Calculated properties

At the PBEsol level, cobalt (No. 194) (in tension along [0001], other stresses relaxed) shows a lowest vibrational frequency of a small supercell strained 7.5% in tension (rigid translations removed, imaginary shown as negative) of 2.52 THz and a lowest vibrational frequency of a small supercell strained 10% in tension (rigid translations removed, imaginary shown as negative) of 0.90 THz.
At the DD-r2SCAN + one-dimensional multiphonon theory with HSE06 coupling level, Ti on La's site in hexagonal La2O3 (P-3m1) (net spin 1 μB at charge 0 and 0 μB at charge -1, in a metastable form at charge -1) (remark: a lower electronic state was found; from an extrapolated curve; such values missed their lab check badly, and real capture can be far faster) shows a direct nonradiative multiphonon electron capture cross section at T = 300 K, initial charge state 0 of 9e-15 cm².